Calculated properties

1. orthorhombic strontium tellurate (Pbcn), (001) surface plane, 7.6 Å thick film: r2SCAN surface energy 0.92 J m⁻²